{"compound": "CaPt6P2 (calcium platinum phosphide)", "space_group": "Pa-3", "method": "r2SCAN", "bulk modulus [GPa]": 188}
{"compound": "NiIrO4 (nickel iridium oxide)", "space_group": "Cmmm", "method": "r2SCAN+U", "bulk modulus [GPa]": 191}